Calculated properties

When Eu2CuAu3Sn4 (C222, orthorhombic) (using the Eu2CuAu3Ge4 cell parameters) is calculated with DFT-PBEsol, the DOS near E_F (about ±0.2 eV) is 0.963 states/eV per atom, the spin polarization near the Fermi level is 68.85 % and the maximum spin magnetic moment on a single atom is 6.498 μ_B.